Simulation summary

compound & case & functional & remark & IR band intensity per simulation cell (electric field along the surface normal) [km/mol] \\
\hline
ZB ZnS(110) at a coverage of 1 H2S per top-layer Zn (2/3 as H2S*, 1/3 as SH* + H*) & band of the S-H stretch of weakly hydrogen-bonded SH bonded to three Zn (2 modes per cell), 1.2 nm² surface cell & rev-vdW-DF2 & not checked against measurements & 5.7 \\